| Formula | Symmetry | Functional | Computed band gap [eV] |
|---|---|---|---|
| Sc2Cu3AgAl6 | P-6m2 | r²SCAN | 0.00 |